Simulation summary

compound	space group	theory	remark	result
Ca5PdCd4	P4/mmm	HSE	doubtful: the k-mesh, or the interpolation on it, may be too coarse	D(E) averaged from about 0.2 eV below to about 0.2 eV above EF 0.573 states/eV per atom
Pb2As2S3Po2	P-3m1	MS0	doubtful: it includes the strain energy of another functional's geometry	E_form -0.2 eV atom⁻¹